First-principles data

a free-standing (011) film of 4 cation layers cut from polar orthorhombic (Pca21) ZrO2 (polar axis c, with 1 × (OH⁻ added on the positive face and H⁺ added on the negative face) per 38 Å² cell) was studied in r2SCAN+rVV10 (remark: not checked against measurements), where its mean bond length in cation layer 1 (counted from the polarization's positive face) equals 2.092 Å, its mean bond length in cation layer 2 (counted from the polarization's positive face) equals 2.140 Å, its mean bond length in cation layer 3 (counted from the polarization's positive face) equals 2.151 Å and its mean bond length in cation layer 4 (counted from the polarization's positive face) equals 2.090 Å. Within r2SCAN+rVV10, an unsupported 8-cation-layer Hf$_{0.5}$Zr$_{0.5}$O$_{2}$ (112) slab cleaved from the tetragonal P42/nmc phase (indexed on a 3.6 × 3.6 × 5.2 Å cell, Hf and Zr in alternate planes, in-plane lattice relaxed, with areas as cut, bare) (remark: not checked against measurements; the film left that phase as it relaxed, and what it became depends on the search) is found to have a mean bond length in cation layer 1 (counted from the surface, mean of both faces) of 2.070 Å, a mean bond length in cation layer 2 (counted from the surface, mean of both faces) of 2.134 Å, a mean bond length in cation layer 3 (counted from the surface, mean of both faces) of 2.137 Å and a mean bond length in cation layer 4 (counted from the surface, mean of both faces) of 2.142 Å. Within r2SCAN+rVV10, a vacuum-separated HfO$_{2}$ (100) slab containing 4 cation planes and constructed from the non-centrosymmetric orthorhombic structure (space group Pca2_1) (P ∥ c, 2 H$_{2}$O(ads) per face, 25 Å² cell) (remark: not checked against measurements) is found to have a mean bond length in cation layer 1 (counted from the surface, mean of both faces) of 2.134 Å and a mean bond length in cation layer 2 (counted from the surface, mean of both faces) of 2.132 Å.